monoclinic Sc5Pb4 (C2/m) was studied in GGA-PBEsol, where its volume equals 23.5 Å³/atom.
Y3Pd3Al2Cd (Amm2) was studied in r2SCAN meta-GGA, where its formation energy equals -0.87 eV/atom.
Within SevenNet-0 (machine-learned potential), hexagonal LiCa2AgP2 (P-6m2) is found to have a volume of 20.3 Å³/atom.
tetragonal TiTaO4 (I-4m2) was studied in CHGNet 0.3.0 (machine-learned potential) (remark: without LO-TO splitting), where its highest zone-center phonon frequency equals 434 cm-1.
Within HISS, cubic TaCo2 (Fd-3m) (at a pressure of 6 GPa) is found to have a calculated band gap of 0.00 eV.
rhombohedral ScAl3N4 (R3m) (-0.75% biaxial strain parallel to (11-20)) was studied in DFT-LDA, where its hole mass (harmonic mean over directions) equals 1.087 m_e.
Within GGA-PBEsol, orthorhombic GeHfO4 (Amm2) is found to have a bulk modulus of 19 GPa. In the lab, GeHfO4 (I41/a) shows a bulk modulus of 242 GPa.
In3Al2N4Sb (R3m) (at 4.5 GPa) was studied in PET-MAD-S 1.6 (machine-learned potential), where its volume equals 15.8 Å³/atom.
V5Tl (Cmmm) was studied in rVV10, where its density of states within about 0.2 eV of the Fermi level equals 0.791 states/eV per atom.
Within SevenNet-0 (machine-learned potential), tetragonal CoRu2Cu (P4/mmm) is found to have a volume of 12.8 Å³/atom.
Within MACE-MPA-0 (machine-learned potential), rhombohedral TlYbO2 (R-3m) (remark: doubtful: it relaxed to a cell whose proportions differ from the given one's by over 8%) is found to have a lowest optical phonon at the zone centre (negative if imaginary) of 57.74 cm⁻¹.
tetragonal Ba2HFBr2 (P-4m2) was studied in HSE06+BSE, where its binding energy of the lowest direct exciton equals 0.562 eV, its energy of the lowest bright exciton equals 4.338 eV and its refractive index at 589 nm with excitons equals 1.990.
Within r2SCAN meta-GGA, monoclinic YScSe2O6F2 (Pm) (+0.8% biaxial strain parallel to (010)) is found to have an energy relative to the unstrained cell of 0.724 meV/atom and a mean in-plane stress, positive in tension of 1.321 GPa.
Within r2SCAN meta-GGA, PbCd6Te7 (R3m) is found to have a calculated smallest direct gap of 1.258 eV.
CuFeCl3Br (P1) was studied in HSE06 hybrid DFT, where its volume equals 29.8 Å³/atom.
Within r2SCAN meta-GGA, trigonal SbAl3N2P2 (P3m1) is found to have a density of states within about 0.2 eV of the Fermi level of 0.177 states/eV per atom.
Within r2SCAN meta-GGA, orthorhombic NbGeO4 (Cmmm) ((001) biaxial strain, ε∥ = +2%, ε⊥ = 0) is found to have a mean distance to the nearest neighbour of 1.949 Å, a shortest distance from Nb to its first shell of neighbours of 2.062 Å and a longest distance from Nb to its first shell of neighbours of 2.069 Å.
Within SevenNet-l3i5 (machine-learned potential), rhombohedral RbReF6 (R-3m) is found to have a shear modulus (Hill average) of 4.71 GPa, a Young's modulus (Hill average) of 12.93 GPa, a Poisson's ratio (Hill average) of 0.373, a longitudinal speed of sound in a polycrystal of 2.289 km/s, a transverse speed of sound in a polycrystal of 1.028 km/s and an elastic Debye temperature of 131.8 K.
Within GGA-PBEsol, monoclinic MnCo2Ni8 (C2/m) is found to have a lattice constant a of 12.58 Å, a lattice constant b of 3.477 Å, a lattice constant c of 5.486 Å, a density of 9.197 g/cm³, a mean distance to the nearest neighbour of 2.436 Å and a β of the conventional cell of 104.9 °.
SnGeO3 (Cmcm) was studied in MACE-MPA-0 (machine-learned potential), where its volume equals 14.5 Å³/atom.
Within r2SCAN meta-GGA, tetragonal Mg2Y3 (P4/mmm) (at a pressure of 3 GPa) is found to have a calculated band gap of 0.00 eV.
trigonal AgCo4Ni3 (P3m1) (-2.25% biaxial strain parallel to (0001)) was studied in HSEsol (remark: doubtful: the cells may be in different spin or electronic states, so their differences needn't come from the stated change), where its net magnetic moment equals 1.29 μB/atom.
cubic IrSn2 (Fm-3m) (-1.5% biaxial strain parallel to (110)) was studied in r2SCAN meta-GGA, where its density equals 11.15 g/cm³, its mean distance to the nearest neighbour equals 2.733 Å, its shortest distance from Ir to its first shell of neighbours equals 2.733 Å, its longest distance from Ir to its first shell of neighbours equals 2.766 Å and its strain normal to the (110) plane equals 1.820 %.
Within HSE06+D3, C2H8N2 (P21/c) (at 4 GPa) is found to have a mean electron effective mass of 0.58 m_e.